Computed values

The reaction O-H* + HfCp(OMe)3 → O-Hf(OMe)3* + CpH (HfCp(OMe)3 = (cyclopentadienyl)trimethoxohafnium) on model native oxide of Cu: Cu₂O(100), bridging OH coverage 5.6 per nm² (1.43 nm² supercell) was studied in r²SCAN+rVV10, where its product-state length of the newly formed Hf–O bond equals 1.95 Å. The reaction O-H* + HfCp2Cl2 → O-Hf(C5H5)Cl2* + CpH (HfCp2Cl2 = dichlorobis(cyclopentadienyl)hafnium) on methylated a-SiO₂ slab modeling SiOCH, bearing 2.8 Si-CH₃ groups and 1.4 OH groups per nm² (1.45 nm² supercell) was studied in r²SCAN+rVV10 (remark: one patch of a glass that a learned potential made; the slab may have a lower form), where its product-state length of the newly formed Hf–O bond equals 1.92 Å. Within r²SCAN+rVV10, the reaction O-Hf(NMe2)3* + H2O → O-Hf(NMe2)2(OH)* + HNMe2 (co-reactant's ligand exchange; following O-H* + Hf(NMe2)4 → O-Hf(NMe2)3* + HNMe2; the grafted Hf is bonded to two O of the surface) on hydroxylated monoclinic ZrO2(-111), with 4.5 bridging OH per nm² (1.33 nm² cell) is found to have a bond distance of the new Hf-O bond in the product state of 1.95 Å. The reaction O-H* + Hf(NO3)4 → O-Hf(NO3)3* + HNO3 on a-TiO₂ with an OH site density of 4.1 sites/nm² (1.46 nm² supercell) was studied in r²SCAN+rVV10 (remark: one patch of a glass that a learned potential made), where its product-state length of the newly formed Hf–O bond equals 1.89 Å. Within r²SCAN+rVV10, the reaction O-H* + HfCpCl3 → O-Hf(C5H5)Cl2* + HCl (HfCpCl3 = trichloro(cyclopentadienyl)hafnium) on a-Ta₂O₅ with an OH site density of 4.7 sites/nm² (1.27 nm² supercell) (remark: one patch of a glass that a learned potential made; other bonds change too; the slab has a lower form) is found to have a product-state length of the newly formed Hf–O bond of 1.89 Å.